Computed values

Compound, Symmetry, Theory, Volume per atom [Å3/atom]
MnPaSe3, No. 63, r²SCAN, 23.2